Fe/Rh(111) (single adatom, B step, triangular microfacet) by DFT (PBEsol) (remark: the same calculation in r2SCAN+rVV10 missed its lab check on metal adatoms) → Ead at the lower side of the step edge (isolated-atom reference, negative = stable) -5.484 eV